DFT results

Task: estimate the MACE-MPA-0 (machine-learned potential) result for tetragonal rutile SnO₂ (uniaxial [001] strain of +1.6%, laterally clamped).
Answer: energy relative to the unstrained structure 3.448 meV atom⁻¹ and axial stress under uniaxial loading (tensile positive) 5.427 GPa

Task: estimate the PET-OMAD-S (machine-learned potential) result for Sr₃Ca₃Au₂Hg₂ (space group Amm2) (+2% biaxial (001) strain at constant perpendicular cell length).
Answer: energy relative to the unstrained structure 5.492 meV atom⁻¹ and average in-plane stress (tensile positive) 1.383 GPa

Q: What does Stillinger-Weber (force field) give for HgZn₄S₅ (space group R3m) (uniaxial [11̄00] strain of +1%, laterally clamped)?
A: The energy relative to the unstrained structure is 0.747 meV atom⁻¹ and the axial stress under uniaxial loading (tensile positive) is 1.176 GPa.

Task: estimate the SevenNet-0 (machine-learned potential) result for Mo₂CoNiP₂ (space group P6̄2m) (applied [0001]–[11̄00] shear of +4.5%).
Answer: energy relative to the unstrained structure 2.139 meV atom⁻¹ and σ_shear 1.692 GPa